Calculated properties

1. Mg9Se8I2 (R-3m, #166): r²SCAN+rVV10 ΔE_f -1.42 eV/atom
2. Tl2PdCl4 (P4/mmm, #123): HSE06 calculated lowest direct bandgap 2.84 eV
3. MnFe4CoSi2 (Pmm2, #25): r2SCAN ΔE_f -0.23 eV/atom
4. RbB2F7 (C2, #5): r2SCAN (remark: without LO-TO splitting) highest-frequency Γ mode without LO–TO splitting 1230 cm^-1